Computed values

PET-OMAD-S (machine-learned potential) gives VW2Ge3Si3 (space group Cm) a heat of formation of -0.27 eV atom⁻¹.
PBEsol predicts that Ga3AlAs2Bi2 (space group Pm) (-2% biaxial strain in the (001) plane) has a computed electronic band gap of 0.00 eV.
rSCAN predicts that Heusler MnCo2Sb (space group Fm-3m) has a net spin moment of 1.50 μ_B/atom.
rVV10 predicts that SnTiS2Se2 (space group P3m1) (biaxially strained by -1% in the (0001) plane) (remark: without LO-TO splitting) has a top zone-centre optical mode of 322 cm⁻¹.
r2SCAN+D3(BJ)-ATM predicts that La4N2Te3 (space group Pnnm) (remark: without LO-TO splitting) has a top zone-centre optical mode of 494 cm⁻¹.
PBE gives Fe4Co3Pd (space group Cmmm) an electronic density of states near the Fermi level (within about 0.2 eV) of 0.992 states/eV per atom, a spin polarization ratio near the Fermi energy of -71.03 % and a maximum local spin moment of 2.825 μB.
PBE predicts that SnGe2O6 (space group C222) has an effective mass of electrons of 0.38 mₑ.
LDA gives GaB3N2As2 (space group Pmm2) a computed minimum direct band gap of 1.062 eV.